LAK run on W2V2SSe7 (space group P3m1) finished: magnetic moment per atom = 0.17 μB/atom
r2SCAN run on Lu3O4Br (space group P4/mmm) finished: me* = 0.37 m_e